Relaxed structures from a DFT study of B on Si's site next to C on Si's site in SiC (F-43m); 3C polytype

They can include metastable forms, forms that only their symmetry keeps from distorting, and reference structures, such as a clean host or a free molecule. Many lattices were held, and may come from another functional. Learned potentials proposed many of the starting structures, and made any amorphous part.

A supercell with the defect (1 B, 109 C and 106 Si atoms, net moment 1 μB), relaxed in HSE06:
216
Lattice="0 13.0701 0 -13.0701 0 0 0 0 13.0701" pbc="T T T"
Si -4.36 0.004 0.001
Si -2.171 2.17 0.016
Si -4.352 4.352 0
Si 0 4.354 -0.001
B -0.235 0.224 0.234
C -12.095 1.01 1.02
C -11.976 9.854 1.049
C -1.024 12.092 1.024
C -7.652 1.084 1.059
C -3.277 1.096 1.095
C -9.833 3.212 1.052
C -5.453 3.266 1.084
C -1.094 3.274 1.094
C -11.981 5.445 1.084
C -7.636 5.436 1.081
C -3.266 5.45 1.086
C -9.806 7.63 1.084
C -5.442 7.63 1.084
C -1.08 7.638 1.079
C -7.626 9.806 1.087
C -3.244 9.829 1.079
C -9.804 11.99 1.088
C -5.449 11.984 1.087
Si -13.064 10.946 2.144
Si -10.937 13.066 2.149
Si -6.549 0.001 2.164
Si -2.176 0.018 2.176
Si -8.731 2.166 2.161
Si -4.365 2.183 2.179
Si -0.016 2.17 2.171
Si -10.898 4.336 2.157
Si -6.542 4.355 2.174
Si -2.18 4.363 2.18
Si -13.067 6.541 2.171
Si -8.719 6.534 2.172
Si -4.355 6.54 2.175
Si -10.892 8.738 2.158
Si -6.534 8.717 2.175
Si -2.17 8.728 2.169
Si -8.716 10.898 2.174
Si -4.351 10.899 2.172
C -9.826 1.083 3.245
C -1.08 9.829 3.244
C -5.455 1.09 3.262
C -1.096 1.096 3.277
C -11.985 3.255 3.255
C -7.635 3.26 3.257
C -3.269 3.27 3.269
C -9.808 5.435 3.254
C -5.448 5.447 3.264
C -1.086 5.45 3.266
C -11.979 7.638 3.254
C -7.627 7.624 3.263
C -3.262 7.631 3.262
C -9.805 9.809 3.262
C -5.443 9.807 3.263
C -11.983 11.985 3.272
C -7.628 11.984 3.263
C -3.262 11.987 3.262
Si -8.725 0.001 4.345
Si -10.895 2.173 4.35
Si -10.893 6.536 4.349
Si -13.067 8.728 4.344
Si -4.357 0.005 4.357
Si -0.001 0.004 4.359
Si -6.542 2.178 4.353
Si -2.18 2.183 4.364
Si -8.718 4.353 4.351
Si -4.358 4.359 4.357
Si -0.001 4.352 4.352
Si -6.536 6.536 4.354
Si -2.175 6.54 4.355
Si -8.715 8.717 4.353
Si -4.354 8.717 4.353
Si -10.893 10.896 4.354
Si -6.536 10.896 4.354
Si -2.173 10.899 4.351
C -11.981 1.089 5.447
C -7.631 1.088 5.442
C -9.806 3.263 5.442
C -5.447 3.266 5.446
C -11.979 5.437 5.445
C -7.627 5.444 5.442
C -3.264 5.447 5.448
C -9.804 7.629 5.446
C -5.444 7.626 5.444
C -1.085 7.63 5.441
C -11.98 9.806 5.445
C -7.626 9.807 5.445
C -3.264 9.807 5.443
C -9.804 11.983 5.444
C -5.449 11.984 5.449
C -1.087 11.984 5.448
C -3.262 1.09 5.455
C -1.085 3.266 5.453
Si -10.89 0.001 6.535
Si -6.543 0.004 6.543
Si -2.164 0.001 6.549
Si -13.063 2.173 6.545
Si -8.715 2.178 6.533
Si -4.354 2.178 6.541
Si -10.89 4.342 6.545
Si -6.535 4.356 6.535
Si -2.174 4.355 6.542
Si -13.067 6.531 6.534
Si -8.715 6.535 6.534
Si -4.354 6.536 6.536
Si -10.893 8.723 6.541
Si -6.535 8.716 6.534
Si -2.175 8.717 6.534
Si -13.068 10.894 6.536
Si -8.716 10.898 6.538
Si -4.354 10.896 6.536
C -9.801 1.09 7.622
C -5.442 1.088 7.631
C -7.624 3.266 7.623
C -3.257 3.26 7.635
C -9.803 5.442 7.624
C -5.443 5.444 7.626
C -1.081 5.436 7.636
C -11.978 7.622 7.622
C -7.625 7.627 7.625
C -3.263 7.624 7.627
C -9.803 9.825 7.642
C -5.446 9.807 7.626
C -1.087 9.806 7.625
C -11.979 11.98 7.622
C -7.642 11.985 7.642
C -3.263 11.984 7.628
C -1.059 1.084 7.652
C -11.974 3.239 7.653
Si -8.736 0.016 8.736
Si -4.346 0.001 8.725
Si -6.534 2.178 8.715
Si -2.161 2.166 8.73
Si -13.061 4.334 8.733
Si -8.714 4.353 8.713
Si -4.351 4.353 8.718
Si -10.891 6.532 8.713
Si -6.534 6.535 8.715
Si -2.172 6.534 8.719
Si -13.068 8.712 8.708
Si -8.715 8.72 8.715
Si -4.353 8.717 8.715
Si -10.898 10.925 8.739
Si -6.538 10.898 8.715
Si -2.174 10.898 8.716
Si -10.877 2.139 8.753
Si -13.027 13.057 8.751
C -7.623 1.09 9.8
C -3.246 1.083 9.826
C -1.053 3.212 9.833
C -9.802 3.267 9.802
C -5.443 3.263 9.806
C -11.979 5.443 9.806
C -7.624 5.442 9.802
C -3.254 5.435 9.808
C -9.801 7.623 9.801
C -5.446 7.628 9.804
C -1.084 7.63 9.805
C -11.975 9.797 9.79
C -7.642 9.825 9.802
C -3.263 9.809 9.804
C -5.444 11.983 9.804
C -1.088 11.99 9.804
C -11.847 0.955 9.927
C -9.896 12.094 9.896
Si -6.535 0.001 10.89
Si -8.753 2.139 10.877
Si -4.35 2.173 10.895
Si -10.893 4.35 10.893
Si -6.545 4.342 10.89
Si -2.157 4.336 10.898
Si -13.066 6.537 10.892
Si -8.713 6.532 10.891
Si -4.349 6.536 10.893
Si -10.888 8.715 10.887
Si -6.541 8.723 10.892
Si -2.158 8.738 10.892
Si -13.029 10.942 10.857
Si -8.739 10.925 10.898
Si -4.354 10.896 10.893
C -10.864 13.061 10.864
Si -2.149 13.066 10.937
Si -13.021 2.097 10.954
C -11.698 12.021 11.697
C -9.927 0.955 11.847
C -5.447 1.089 11.98
C -7.653 3.239 11.974
C -11.983 3.266 11.983
C -3.256 3.255 11.984
C -9.806 5.443 11.979
C -5.446 5.437 11.979
C -1.085 5.445 11.981
C -11.978 7.63 11.978
C -7.622 7.622 11.978
C -3.254 7.638 11.979
C -9.79 9.797 11.975
C -5.445 9.806 11.98
C -1.049 9.854 11.975
C -7.623 11.98 11.978
C -3.272 11.985 11.983
C -1.02 1.01 12.095
Si -10.954 2.097 13.021
Si -10.857 10.942 13.028
Si -8.751 13.057 13.027
Si -6.546 2.174 13.063
Si -8.733 4.334 13.061
Si -10.892 6.537 13.066
Si -6.535 6.531 13.067
Si -2.171 6.541 13.067
Si -13.059 8.736 13.058
Si -8.708 8.712 13.068
Si -4.345 8.728 13.067
Si -6.536 10.894 13.068
Si -2.144 10.946 13.064
